{"formula": "orthorhombic MgSiN2", "sg": "Pna2_1", "xc": "G0W0@r²SCAN, before the exciton", "calculated band gap by G0W0, before the exciton [eV]": 6.28}